Q: What does vdW-DF-cx give for a sheet of SnSTe (P3m1) (1 layer)?
A: The average DOS within approximately ±0.2 eV of the Fermi level is 0.422 states/eV per atom.

Task: estimate the DFT (PBE) result for B_C in Zr2CSn MAX phase (sublattice concentration 1/8).
Answer: average DOS within approximately ±0.4 eV of the Fermi level 0.358 states/eV per atom

Task: estimate the DFT-LDA result for Si_B in low-pressure Mg3BN3 (sublattice concentration 1/8) (remark: doubtful: the moment doesn't fit the electron count, so bands are partly filled on this k-mesh).
Answer: total spin magnetic moment of the cell 0.778 μ_B and maximum spin magnetic moment on a single atom 0.366 μ_B

Task: estimate the DFT (PBE) result for the strontium cobalt hydride Sr2CoH6 (#225).
Answer: volume 11.4 Å^3/atom

Task: estimate the DFT (PBEsol) result for the magnesium copper gold fluoride Mg2CuAuF6 (#225).
Answer: density ρ 5.931 g/cm³, mean nearest-neighbour distance 2.111 Å, cell length a 7.796 Å, mean Au–neighbor distance (12 nearest neighbors) 2.756 Å and mean Cu–neighbor distance (12 nearest neighbors) 2.756 Å

Q: What does DFT (PBE) give for WC-type NbN(11-20) surface (film thickness 4.4 Å)?
A: The surface energy per unit area is 2.89 J/m^2.

Task: estimate the DFT-LDA result for the (010) surface plane of titanium niobium oxide TiNbO4 (#65) (film thickness 13.4 Å).
Answer: work function φ 4.53 eV

Q: What does DFT (PBE) give for the (110) surface of FeRu (P4/mmm) (7.3 Å film) (remark: doubtful)?
A: The average DOS within approximately ±0.2 eV of the Fermi level is 1.566 states/eV per atom.